Computed values

Crystal & System & Functional & Remark & Result \\
\hline
organosilicate glass (SiCOH) with 25% of its bridges as Si-CH2-Si (Si32C16O48H32 model) & reaction Si-O + CH3OH → Si-OCH3 + H-O of one molecule with one Si-O bond, at one 1.62 Å bond picked as typical, with the attacked Si bonded to 3 O and 1 C, and the leaving O to 2 Si at an angle of 133° to the bond & transition-state theory on r2SCAN+rVV10 & not checked against measurements; the glass is a bond-switching model; the highest of 2 saddles; no tunnelling or back reaction & log10 of the pre-exponential factor in s⁻¹ at 900 °C, including the zero-point contribution 11.2 \\
non-crystalline Y2Si2O7 & reaction Y-O + NH3 → Y-NH2 + H-O of one molecule with one Y-O bond, at one 2.26 Å bond picked for a low transition state and for a low product, with the attacked Y bonded to 8 O, and the leaving O to 1 Si and 2 Y at angles of 98° and 141° to the bond & transition-state theory on r2SCAN+rVV10 & not checked against measurements; a learned potential made the glass; other bonds change too; the attacked bond doesn't fully break; no tunnelling or back reaction & log10 of the pre-exponential factor in s⁻¹ at 25 °C, including the zero-point contribution 13.8; log10 of the pre-exponential factor in s⁻¹ at 400 °C, including the zero-point contribution 13.3; log10 of the pre-exponential factor in s⁻¹ at 900 °C, including the zero-point contribution 13.2 \\
non-crystalline SiCN hydrogenated to 21 at.% H (cell formula Si46N32C26H28) & reaction Si-C + HCl → Si-Cl + H-C of one molecule with one Si-C bond, at one 1.94 Å bond picked for a low transition state, with the attacked Si bonded to 2 N and 2 C, and the leaving C to 4 Si at angles of 85°, 91° and 134° to the bond & transition-state theory on r2SCAN+rVV10 & not checked against measurements; the glass is a bond-switching model; the highest of 2 saddles; a higher saddle may lie on the way; no tunnelling or back reaction & log10 of the pre-exponential factor in s⁻¹ at 25 °C, including the zero-point contribution 13.1; log10 of the pre-exponential factor in s⁻¹ at 400 °C, including the zero-point contribution 12.8; log10 of the pre-exponential factor in s⁻¹ at 900 °C, including the zero-point contribution 12.7 \\
non-crystalline La2O3 & reaction La-O + H2 → La-H + H-O of one molecule with one La-O bond, at one 2.31 Å bond picked as typical, with the attacked La bonded to 5 O, and the leaving O to 4 La at angles of 98°, 103° and 124° to the bond & transition-state theory on r2SCAN+rVV10 & not checked against measurements; a learned potential made the glass; other bonds change too; the attacked bond doesn't fully break; no tunnelling or back reaction & log10 of the pre-exponential factor in s⁻¹ at 25 °C, including the zero-point contribution 13.4; log10 of the pre-exponential factor in s⁻¹ at 400 °C, including the zero-point contribution 13.0; log10 of the pre-exponential factor in s⁻¹ at 900 °C, including the zero-point contribution 12.8 \\
non-crystalline Hf2Si2O5N2 & reaction Si-N + HCl → Si-Cl + H-N of one molecule with one Si-N bond, at one 1.7 Å bond picked for a low transition state, with the attacked Si bonded to 3 O and 1 N, and the leaving N to 2 Si and 2 Hf at angles of 88°, 121° and 142° to the bond & transition-state theory on r2SCAN+rVV10 & not checked against measurements; a learned potential made the glass; the highest of 2 saddles; includes the molecule's move from another atom, where it may react more easily; the attacked bond doesn't fully break; no tunnelling or back reaction & log10 of the pre-exponential factor in s⁻¹ at 25 °C, including the zero-point contribution 13.3; log10 of the pre-exponential factor in s⁻¹ at 400 °C, including the zero-point contribution 13.0; log10 of the pre-exponential factor in s⁻¹ at 900 °C, including the zero-point contribution 12.9 \\
non-crystalline La2Si2O7 & reaction Si-O + H2 → Si-H + H-O of one molecule with one Si-O bond, at one 1.59 Å bond picked for a low transition state, with the attacked Si bonded to 4 O, and the leaving O to 1 Si and 2 La at angles of 94° and 114° to the bond & transition-state theory on r2SCAN+rVV10 & not checked against measurements; a learned potential made the glass; other bonds change too; the attacked bond doesn't fully break; no tunnelling or back reaction & log10 of the pre-exponential factor in s⁻¹ at 25 °C, including the zero-point contribution 11.7; log10 of the pre-exponential factor in s⁻¹ at 400 °C, including the zero-point contribution 11.8; log10 of the pre-exponential factor in s⁻¹ at 900 °C, including the zero-point contribution 11.7 \\
a-SiOₓ (x = 1.5, Si44O66 model) & reaction Si-Si + HCl → Si-Cl + H-Si of one molecule with one Si-Si bond, at one 2.37 Å bond picked as typical, with the attacked Si bonded to 3 O and 1 Si, and the leaving Si to 2 O and 2 Si at angles of 99°, 109° and 117° to the bond & transition-state theory on r2SCAN+rVV10 & not checked against measurements; the glass is a bond-switching model; other bonds change too; no tunnelling or back reaction & log10 of the pre-exponential factor in s⁻¹ at 25 °C, including the zero-point contribution 13.5; log10(k/s⁻¹) at 400 °C, with the molecule already next to the bond 5.0; common logarithm of the rate per bond in s⁻¹ at sorption equilibrium with 1 bar of gas at 400 °C -8.9; log10 of the pre-exponential factor in s⁻¹ at 400 °C, including the zero-point contribution 13.1; log10(k/s⁻¹) at 900 °C, with the molecule already next to the bond 8.3; common logarithm of the rate per bond in s⁻¹ at sorption equilibrium with 1 bar of gas at 900 °C -2.7 \\
non-crystalline Zn2SiO4 & reaction Si-O + CH3OH → Si-OCH3 + H-O of one molecule with one Si-O bond, at one 1.58 Å bond picked for a low transition state, with the attacked Si bonded to 4 O, and the leaving O to 1 Si and 1 Zn at an angle of 136° to the bond & transition-state theory on r2SCAN+rVV10 & not checked against measurements; a learned potential made the glass; other bonds change too; includes the molecule's move from another atom, where it may react more easily; rough, as the saddle's unstable mode wasn't resolved; the attacked bond doesn't fully break; a higher saddle may lie on the way; no tunnelling or back reaction & log10 of the pre-exponential factor in s⁻¹ at 25 °C, including the zero-point contribution 13.2; log10 of the pre-exponential factor in s⁻¹ at 400 °C, including the zero-point contribution 12.6; log10 of the pre-exponential factor in s⁻¹ at 900 °C, including the zero-point contribution 12.4 \\